Simulation summary

| compound | case | theory | remark | ΔBE(Hf 4f7/2) vs. the substrate peak [eV] | initial-state contribution to the Hf 4f7/2 core-level shift relative to the substrate peak [eV] | final-state term of ΔEB(Hf 4f7/2) relative to the substrate peak [eV] |
|---|---|---|---|---|---|---|
| bare monoclinic HfO2(-111) | surface Hf atom (bonded to 6 O, and to O of the adsorbate; 0.8 Å below the adsorbate-free surface's top heavy atom) beside adsorbed atomic O, coverage 0.76 per nm² | r2SCAN ΔSCF on r2SCAN+rVV10 geometries | its lab check passed, but had no case like this; less sure for a transition metal in a compound | -0.09 | -0.26 | 0.17 |